DFT results

| crystal | symmetry | functional | result |
|---|---|---|---|
| CaFe6Mn2O24Sr7 | #38 | r²SCAN+U | states at the Fermi level per eV per atom of its element (Sr 4d) 0.004; states at the Fermi level per eV per atom of its element (Ca 3d) 0.004; states at the Fermi level per eV per atom of its element (Mn 3d) 0.072; states at the Fermi level per eV per atom of its element (Fe 3d) 0.10; states at the Fermi level per eV per atom of its element (O 2p) 0.16 |
| SrPd6Al4 | P-6m2 | r²SCAN | absorption of a small sphere in water (400 to 700 nm) 22 μm²/μm³; absorption of a small sphere in water (700 to 1350 nm) 5.4 μm²/μm³ |
| AuSb2Sn | #65 | r²SCAN+rVV10 | calculated band gap with spin-orbit coupling 0.00 eV |
| CuSn(BO3)2 | P-1 | r²SCAN | bulk modulus 148 GPa |
| tantalum diantimonide (TaSb2) | #140 | r²SCAN | interband ε2 (3 eV) 18; interband ε2 (5 eV) 16 |
| AsO2 | Pnma | GW (G0W0 from r²SCAN) | calculated band gap 6.72 eV |
| BaTe8Ti4 | #166 | r²SCAN+rVV10 | resistivity times mean free path along worst axis 907 ×10⁻¹⁶ Ω m²; spin polarisation of current 32 % |
| discandium trisulfide (Sc2S3) | #12 | r²SCAN | hole mass (normal to the ab plane) 0.51 m_e; hole mass (along a) 0.93 m_e; hole mass (along b) 1.0 m_e |
| La7CoAu2 | C2/c | r²SCAN | resistivity times mean free path along worst axis 41.4 ×10⁻¹⁶ Ω m² |
| AcAlS4Sr | #11 | HSE06 | calculated least direct gap 3.10 eV; calculated band gap with spin-orbit coupling 2.86 eV; calculated least direct gap with spin-orbit coupling 3.10 eV |
| BaCuScSeTe2 | #63 | r²SCAN+rVV10 | bulk modulus 51 GPa |
| Au3Mg4Sr2Zn | #115 | r²SCAN | formation energy -0.50 eV/atom |